## one Ne atom on free-standing graphene with a divacancy
r2SCAN+rVV10 results
zero-point contribution to the permeation TS energy with respect to the isolated gas-phase species: 0.065 eV

## one NO molecule on freestanding O-doped porous monolayer h-BN (one N and the three adjacent atoms removed, O substituting for the 6 rim atoms)
r2SCAN+rVV10 results
zero-point contribution to the permeation TS energy with respect to the isolated gas-phase species: 0.060 eV